## (101)-oriented α-cristobalite SiO2 with a single-silanol surface concentration of 4.9 × 10¹⁴ cm⁻², C atom (in a molecule with no bond to the surface; bonded to 3 H and Si; one of 3 alike) of intact adsorbed SiMe3(NEt2), coverage 0.61 × 10¹⁴ cm⁻²
r²SCAN+rVV10 results
bond length C-H: 1.09 Å
bond length C-Si: 1.87 Å
height above the adsorbate-free surface's top heavy atom: 1.7 Å

## dimerized Si(100) (2×1) with a monolayer of Cl, one on each dimer atom, C atom (in C3H6O2; bonded to 2 H and 2 C) of reacted EtCOOH (inserted into a surface Si-Si bond), coverage 0.85 × 10¹⁴ cm⁻²
r²SCAN+rVV10 results
remark: other products may be lower
bond length C-H: 1.09 Å
shortest bond length C-C: 1.52 Å
longest bond length C-C: 1.53 Å
height above the adsorbate-free surface's top heavy atom: 0.9 Å